We ran r2SCAN on H at an interstitial site (H_i) in tetragonal Lu5Pd2Cu2 (No. 139) and found that its change in the cell's net magnetic moment due to a single hydrogen interstitial is 0.00 μ_B.
When Co16SnSi15 (R3) is calculated with r2SCAN, the average volume per atom is 10.8 Å³ per atom.
We ran r2SCAN on trigonal CsTi15N18 (No. 162) and found that its average volume per atom is 11.9 Å³ per atom.
We ran r²SCAN+rVV10 on BaScN3 (Cmme) and found that its theoretical density is 4.79 g cm⁻³, its decomposition energy ΔE_d (compound minus competing phases) is 295 meV atom⁻¹ and its cohesive energy is 5.23 eV/atom.
When monoclinic LiLu2AgO4(001) (No. 10) is calculated with r²SCAN+rVV10, the surface formation energy is 0.70 J/m².
When trigonal LiInN (No. 164) is calculated with r2SCAN, the theoretical density is 5.67 g cm⁻³, the decomposition energy ΔE_d (compound minus competing phases) is -32 meV atom⁻¹ and the cohesive energy is 3.28 eV/atom.
When rhombohedral KW6Te8 (No. 148) is calculated with r2SCAN, the average volume per atom is 26.7 Å³ per atom.
We ran r2SCAN on orthorhombic Ta4SiB4 (No. 71) and found that its magnetic moment per atom is 0.00 μB/atom.